Simulation summary

ScAlN2 (P3m1), -0.75% uniaxial strain along [0001] / r²SCAN / total energy per atom referenced to zero strain 0.257 meV/atom / uniaxial stress (tension positive) -0.879 GPa
MnBr₂ (P4₂/mnm, tetragonal) / rev-vdW-DF2 (remark: not the ground state) / highest spin moment of any atom 4.420 μB; vs lab value: MnBr2 (CdI2 type, P-3m1): ordered moment 5 μB (for Mn)
ordered Sn₀.₅Ge₀.₅ (R-3m, rhombohedral) / revTPSS / average DOS within approximately ±0.2 eV of the Fermi level 0.178 states/eV per atom / mean carrier speed at the Fermi energy 5.416 10⁵ m/s
CsVBr₃ (P6₃/mmc, hexagonal) / HSE06+D3(BJ) (remark: not the ground state) / magnetization M 0.6 Bohr magnetons per atom
ordered PbS₀.₅Se₀.₂₅Te₀.₂₅, nanosheet / HSE (remark: doubtful) / E_vac − E_VBM 4.4 eV
Cs₂Li₃CoO₄ (Ibam, orthorhombic) / PBE+U / formation energy from the elements -1.8 eV atom⁻¹
wurtzite CdO, (11-20) in-plane biaxial strain of +3%, no out-of-plane cell relaxation / PET-OMat-S (machine-learned potential) / lowest optical phonon frequency at Γ (imaginary shown as negative) 62.74 1/cm
MgBa₆Sc (P-6m2, hexagonal) / GGA-PBE / formation energy from the elements 0.2 eV atom⁻¹
BaSrHfZrO6 (Pmmm) / GGA-PBEsol / atomic volume 14 Å3/atom
ZnSiN₂ (P3m1, trigonal) / PET-OMat-S (machine-learned potential) / VRH shear modulus G 89.97 GPa / aggregate Young's modulus Y (VRH) 227.7 GPa / elastic modulus C11 291.2 GPa / elastic modulus C12 109.7 GPa / elastic modulus C13 75.36 GPa / elastic modulus C33 352.6 GPa
Sc2PtCdZn2 (Amm2), +3.6% shear strain between [100] and [010] / GGA-PBEsol / calculated energy gap 0.0 eV
TiZrC2 (P4/mmm) / r²SCAN / bulk modulus 238 GPa
TiO₂ (P6₂22, hexagonal) / CHGNet 0.3.0 (machine-learned potential) (remark: without LO-TO splitting) / highest optical phonon frequency at Γ 908 1/cm; vs lab value: TiO2 (rutile, P42/mnm): highest zone-centre phonon 826 cm⁻¹ (Raman-active B2g mode)
Li₃Au (Fm-3m, cubic) / PBE+D3 / calculated energy gap 0.0 eV
MgSiN₂ (P-6m2, hexagonal) / PBEsol+D3(BJ) / atomic volume 13 Å3/atom
Cd4SnSiO8 (I-4), +1.5% uniaxial strain along [001] / HSE06@PBE / calculated energy gap 2.5 eV
GeSb₂STe₃, nanosheet, uniaxially strained by +0.8% along a shortest lattice vector / MACE-MPA-0 (machine-learned potential) / total energy per atom referenced to zero strain 0.285 meV/atom / uniaxial stress (tension positive) 0.512 N/m
ZrO2 (P42/nmc) / GW (G₀W₀@PBE) / calculated energy gap 5.5 eV; vs lab value: band gap 5.8 eV (tetragonal)
Ba₂SrIrO₆ (Fm-3m, cubic) / r²SCAN (remark: not the ground state) / average DOS within approximately ±0.2 eV of the Fermi level 0.932 states/eV per atom / highest spin moment of any atom 0.000 μB
ordered Sn₀.₃₇₅Ge₀.₆₂₅ (P3m1, trigonal), +0.75% axial strain in the [11-20] direction / GFN1-xTB (tight binding) / atomic volume 27 Å3/atom
Hf₂VN₃ (P-3m1, trigonal), in the Hf₂ZrN₃ lattice / TPSS / average DOS within approximately ±0.2 eV of the Fermi level 0.537 states/eV per atom
BaAl₂ZrO₆ (I-42m, tetragonal) / SevenNet-0 (machine-learned potential) / atomic volume 11 Å3/atom
Cs₂RbF₃ (I4/mmm, tetragonal), +2.4% equibiaxial strain in (110) / GGA-PBE (remark: without LO-TO splitting) / highest optical phonon frequency at Γ 174 1/cm
AsPS3 (C2/m), on the lattice of AsPSe3 / PBE+D3(BJ) (remark: without LO-TO splitting) / highest optical phonon frequency at Γ 440 1/cm